Calculated properties

| Formula | Symmetry | System | Theory | Remark | Result |
|---|---|---|---|---|---|
| clean 2×1-reconstructed Si(001) surface | - | band of the wag of GeH2 bonded to C and Si (mixed with the rock of CH3 bonded to Ge; one mode per cell) at the reacting site after the step GeH3CH3(g) → GeH2CH3* + H* (at the two atoms of one dimer (bare Si and bare Si)), 2.4 nm² cell | r2SCAN+rVV10 | the product may have lower forms | vibrational frequency in the harmonic approximation 646 cm^-1; ν̃_harm with H replaced by ²H 463 cm^-1 |
| amorphous In-Ga oxide (In:Ga = 1:1) | - | Ga atom (bonded to 4 O; 3.66 Å from the defect) at an O vacancy holding one H (charge +1; as H on metal; the missing O was bonded to 3 Ga; nearest metals Ga at 1.7 Å, Ga at 2.0 Å, Ga at 2.3 Å, Ga at 3.3 Å and In at 3.5 Å) | HSE06 on r2SCAN geometries | such values missed their lab check; a learned potential made the glass | nuclear quadrupole coupling constant C_Q of ⁷¹Ga 13.4 MHz |
| α-cristobalite SiO2(101) with 4.9 single silanols per nm² | - | band of the antisymmetric C-H stretch of CH3 bonded to Mo (one mode per cell) at the reacting site after the step O-MoCl4* + AlMe3 → O-MoMeCl3* + AlMe2Cl (earlier: MoCl5 binds at O-H and loses Cl as HCl), 1.6 nm² cell | rev-vdW-DF2 | the product may have lower forms | mean bond distance of the stretching bonds 1.098 Å |
| AlAs | F-43m | Be on Al's site at the As core of the perfect 60° dislocation, Burgers vector 1/2⟨110⟩, line along ⟨110⟩, glide plane (111), core structure: glide set, with a 5/7 ring and a single period, one defect per 16.1 Å of line | r²SCAN | - | shortest interatomic distance from Be in the bulk crystal (charge state -1) 2.31 Å; Löwdin charge of Be in the bulk, charge state -1 1.38 e |
| antiparallel bilayer of GaSe-type AlSe on SnS2 sliding from AbC AccA to AbC BaaB stacking | - | sites lettered from the bottom, anions in capitals, strained to a common lattice | optB86b-vdW | not checked against measurements | lattice constant 3.710 Å; change in the electrostatic potential step (top vacuum minus bottom vacuum) -73.2 mV; switchable 2D polarisation (half the magnitude of the change in vertical dipole per unit area) 0.324 pC/m |
| amorphous Ga$_{2}$O$_{3}$ | - | Ga atom (with a share of the trapped electrons; neighbours O at 1.91, 2.01, 2.01, 2.09 and 2.13 Å; nearest metal Ga at 2.73 Å; 1.72 Å from the defect) at an O vacancy (charge 0; the missing O was bonded to 4 Ga; nearest metals Ga at 1.2 Å, Ga at 1.7 Å, Ga at 2.2 Å, Ga at 2.5 Å and Ga at 3.5 Å) | LAK ΔSCF on r2SCAN geometries | not checked against measurements; a learned potential made the glass | ΔBE(Ga 2p) relative to the Ga mean in the defect-free film -0.53 eV |
| GaSb:Ge (F-43m, [Ge] = 1.1×10²¹ cm⁻³, 6.25% of the Sb sublattice) | - | periodic array of neutral dopants, at the undoped r2SCAN+rVV10 lattice, no spin-orbit coupling | r²SCAN | the same calculation in HSE06 missed its lab check | theoretical change in E$_{g}$ with doping (host-like valence edge to host-like conduction edge) -0.061 eV |
| gas-phase dissociation ScCl2(NHtBu)⁺ (rearranged) → ScCl2 + NHtBu⁺ (rearranged) | - | - | ωB97M-V//ωB97X-D3(BJ) | not checked against measurements; unsure, as CCSD(T) disagrees | ΔE of dissociation at 0 K 0.75 eV |
| β-Si3N4 | P63/m | Cd on Si's site, charge -2 | r²SCAN | - | d(Cd–N) for the 2 closest N atoms 2.07 Å; force constant k of the Cd–N stretch (2 nearest N atoms) 12.2 eV/Å²; Cd–N distance (3rd to 4th nearest N atoms) 2.09 Å; radial force constant per pair for the 3rd to 4th shortest Cd–N distances 10.8 eV/Å² |
| CMo$_{2}$ | Pbcn | brittle cleavage parallel to the (010) crystallographic plane, ζ-Fe2N-type structure, axes a < c < b, cut between atomic planes 1.54 Å apart, with Mo and C outermost on both sides | r²SCAN | r2SCAN probably overstates the clean faces' magnetism | unrelaxed separation energy at an opening displacement of 0.15 Å 0.202 J m⁻²; unrelaxed separation energy at an opening displacement of 0.3 Å 0.693 J m⁻²; unrelaxed separation energy at an opening displacement of 0.45 Å 1.336 J m⁻²; unrelaxed separation energy at an opening displacement of 0.6 Å 2.042 J m⁻²; unrelaxed separation energy at an opening displacement of 0.8 Å 2.979 J m⁻²; unrelaxed separation energy at an opening displacement of 1.05 Å 4.041 J m⁻² |
| a-In-Zn-O (cation ratio In:Zn = 1:3) | - | O atom (bonded to 1 In and 3 Zn; 3.23 Å from the defect) at an O vacancy (charge 0; the missing O was bonded to 2 In and 1 Zn; nearest metals In at 2.0 Å, In at 2.1 Å, Zn at 2.6 Å, Zn at 2.8 Å and Zn at 3.4 Å) | r²SCAN | such values missed their lab check; a learned potential made the glass; it may ionize in a larger cell | ¹⁷O quadrupole coupling C_Q (eQV_zz/h) 1.97 MHz; η$_{Q}$ 0.43 |
| CuAl2 | I4/mcm | La on Cu's site | r²SCAN | - | μ(La) 0 Bohr magnetons; relaxation volume 37.1 Å³; d$_{min}$(La-Cu) 2.66 Å; d$_{min}$(La-Al) 2.82 Å |
| α-Ga$_{2}$O$_{3}$ (R-3c) containing 1.3×10²¹ cm⁻³ substitutional H on O sites (2.08% site fraction) | - | periodic array of neutral dopants, at the undoped r2SCAN lattice, no spin-orbit coupling | TASK on r2SCAN geometries | the same calculation in HSE06 missed its lab check | c-axis optical effective mass of the undoped host at the same electron density in the rigid-band approximation 0.465 mₑ; conductivity effective mass perpendicular to c (pristine host, rigid-band model, same electron density) 0.438 mₑ |
| a-Ga-Zn-O (cation ratio Ga:Zn = 1:5) | - | Zn atom (bonded to 4 O; 3.30 Å from the defect) at interstitial H (charge +1; as a hydroxyl; nearest metals Ga at 2.5 Å, Zn at 2.6 Å, Zn at 2.9 Å, Zn at 2.9 Å and Zn at 3.0 Å) | LAK on r2SCAN geometries | such values missed their lab check; a learned potential made the glass | ⁶⁷Zn quadrupolar coupling constant C_Q -19.2 MHz |
| hydroxylated α-Al$_{2}$O$_{3}$(0001) with 15.3 bridging OH per nm² | - | reaction OH* + H2O2 → OOH* + H2O (surface group's replacement), 1.37 nm² cell | r2SCAN+rVV10 | the product isn't quite the equation's | zero-point contribution to the reaction energy, with reactants and products each at infinite separation -0.11 eV |
| reduced-density amorphous InGaZnO$_{4}$ (ρ = 5.24 g cm⁻³) | - | Zn atom (with a share of the trapped electrons; neighbours O at 2.01, 2.02 and 2.03 Å; nearest metal Zn at 2.56 Å; 1.86 Å from the defect) at an O vacancy with one H 3.7 Å away (charge -1; as H on metal; the missing O was bonded to 1 In and 2 Zn; the metals nearest to the vacant site are In at 1.7 Å, Zn at 1.8 Å, Zn at 1.9 Å, Zn at 2.5 Å and Zn at 3.2 Å) | HSE06 on r2SCAN geometries | such values missed their lab check; a learned potential made the glass; metals trap two of the electrons, and in HSE06 such forms are almost never as stable as charge +1 | ⁶⁷Zn quadrupolar coupling constant C_Q -10.8 MHz; η$_{Q}$ 0.84 |
| amorphous InGaZnO_x (In/Ga/Zn molar ratio 2/3/1) | - | Zn atom (bonded to 4 O; 1.75 Å from the defect) at an O vacancy with one H 4.2 Å away (charge -1; as H on metal; the missing O was bonded to 2 In and 2 Ga; the metals nearest to the vacant site are In at 1.6 Å, Zn at 1.8 Å, Ga at 1.9 Å, Ga at 3.1 Å and Ga at 3.6 Å) | r²SCAN | such values missed their lab check; a learned potential made the glass; it may ionize in a larger cell; metals trap two of the electrons, and in HSE06 such forms are almost never as stable as charge +1 | ⁶⁷Zn quadrupolar coupling constant C_Q -15.2 MHz; η$_{Q}$ 0.36 |
| dissociation of adsorbed TiBr$_{4}$ into adsorbed TiBr$_{3}$ and Br on the H-covered, Al-terminated Al$_{3}$Ti(110) surface (17.1 H nm⁻²) | - | 1.4 nm² cell | harmonic transition-state theory on optB88-vdW//rev-vdW-DF2 | the same calculation in rev-vdW-DF2 missed its lab check on clean surfaces' barriers; the layer rearranges into a higher form than its reference, and a lower one may exist; the search may have missed a lower arrangement of the layer; any barrier to entering the layer is left out; may be too fast, as any rise to the separated fragments isn't counted | log10 of the reactive sticking probability at 300 °C, assuming no blocking by the layer 0.0 |
| PdSi | Pnma | MnP-type structure, axes b < a < c, in shear on (101) along [010], other stresses relaxed | r²SCAN | - | energy increase ΔE relative to the unsheared crystal at 1.4% shear strain 0.8 meV atom⁻¹; energy increase ΔE relative to the unsheared crystal at 3.5% shear strain 4.7 meV atom⁻¹; energy increase ΔE relative to the unsheared crystal at 7% shear strain 18.6 meV atom⁻¹; energy increase ΔE relative to the unsheared crystal at 10.5% shear strain 40.9 meV atom⁻¹; energy increase ΔE relative to the unsheared crystal at 12.2% shear strain 55.3 meV atom⁻¹; energy increase ΔE relative to the unsheared crystal at 14% shear strain 71.5 meV atom⁻¹ |
| the gas-phase protolysis Ta(NH2)I4 + NH3 → Ta(NH2)2I3 + HI | - | - | ωB97X-D3(BJ) | - | entropy of reaction at 298 K and 1 bar 8.5 J/(mol K); ΣZPE(products) − ΣZPE(reactants) -10.0 kJ/mol |
| substrate-free Hf$_{0.5}$Zr$_{0.5}$O$_{2}$ film 5 cation layers thick, cut parallel to the (211) plane of the antipolar Pbca crystal | - | indexed on a 10.0 × 5.2 × 5.1 Å cell, Hf and Zr in alternate planes, at -1.5% biaxial strain, bare | r2SCAN+rVV10 | not checked against measurements | avg. O bond length (O CN = 2, lower-E$_{vac}$ side) 1.99 Å; mean Bader charge on O atoms coordinated by 2 cations on the lower-vacuum-level face -1.26 e; avg. O bond length (O CN = 3, lower-E$_{vac}$ side) 2.14 Å; mean Bader charge on O atoms coordinated by 3 cations on the lower-vacuum-level face -1.33 e; avg. O bond length (O CN = 4, lower-E$_{vac}$ side) 2.17 Å; mean Bader charge on O atoms coordinated by 4 cations on the lower-vacuum-level face -1.34 e |
| SiF$_{4}$ on Si-terminated tetragonal WSi$_{2}$(112) with 9.6 preadsorbed F atoms per nm² | - | 1.24 nm² cell | optB88-vdW//rev-vdW-DF2 | the same calculation in rev-vdW-DF2 missed its lab check on clean surfaces; the surface itself rearranges; may include a further rebuilding of the surface | adsorption energy E$_{ads}$ (negative = bound) -0.43 eV; change in adsorption energy relative to the clean surface (positive = weaker binding) -0.15 eV |
| the reaction MoH2(EtCp)2* → MoH(EtCp)2* + H* on Mo(110) precovered with 1.7 (EtCp) per nm² | - | 1.75 nm² cell | optB88-vdW//rev-vdW-DF2 | the same calculation in rev-vdW-DF2 missed its lab check on clean surfaces' barriers | transition-state energy relative to the gas-phase reactant -3.70 eV; ΔE$_{TS}$ relative to the clean surface (gas-phase reference for both) 0.73 eV |
| polar orthorhombic HfO$_{2}$ | Pca2$_{1}$ | Ti$_{Hf}$–Zr$_{Hf}$ complex, charge +1, spin 1/2, about C1 symmetry, nucleus: Ti with 7 O at 1.88 to 2.27 Å, part of the defect, 2.15 Å from the atom with the most spin | DD-PBE0 on HSE06 geometries | transition-metal guests' couplings missed their lab check; a lower, rearranged state exists; much of the isotropic part may be the PAW potential's error; the electron may be partly the host's own; the orbital term is left out, and may be large | ⁴⁷Ti Fermi contact term a$_{iso}$ 3.22 MHz |